Calculated properties

- reaction MoH2Cp2* → MoH2(Cp)* + (Cp)* on Mo(110) precovered with 1.7 (Cp) per nm², slab area 1.75 × 10⁻¹⁴ cm² per cell: rev-vdW-DF2 (remark: the barrier may be far too high, as the path may not begin at the reactant's lowest pose) molybdenum-carbon distance in the activated complex (bond being broken) 2.75 Å, ν$_{imag}$ of the transition state (magnitude, slab frozen) 72 cm-1, total net Bader charge of the adsorbed species in the TS geometry -1.58 e, ZPVE correction to the forward barrier height -0.01 eV